Simulation summary

## KHClI [Pm, No. 6]
LDA results
volume per atom: 32.3 A^3/atom

## CaPd₂P₂ [P4/mmm, No. 123]
r2SCAN results
c-axis resistivity–mean free path product: 13.34 10⁻¹⁶ Ω m²

## TaInS₂ [P6̄m2, No. 187]
TPSS results
electronic density of states near the Fermi level (within about 0.2 eV): 0.347 states/eV per atom
mean Fermi velocity ⟨vF⟩: 5.166 10⁵ m/s

## Lu₂Y₂GaN₅ [R3̄m, No. 166]
PBE0 results
volume per atom: 13.0 A^3/atom

## CsYTlInI₆ [R3, No. 146]
HSE06 results
remark: doubtful: it includes the strain energy of another functional's geometry
mixing energy relative to CsYTl₂I₆ and CsYIn₂I₆ in the R3 structure: -0.422 meV/atom

## B4N2PAs [P3m1], at 12 GPa
HSE06 results
lowest zone-center optical phonon frequency (negative if imaginary): 135.8 cm⁻¹

## Zr₄Cu [I4/mmm, No. 139]
PBEsol results
c-axis resistivity–mean free path product: 26.58 10⁻¹⁶ Ω m²
ν (Hill average): 0.328
longitudinal sound speed in the polycrystalline material: 4.801 km s⁻¹
polycrystalline transverse sound velocity: 2.429 km s⁻¹
Debye temperature from elastic wave velocities: 298.7 K

## Rb₂VMnF₆ [Fm3̄m, No. 225]
PBEsol results
lowest zone-center optical phonon frequency (negative if imaginary): 91.62 cm⁻¹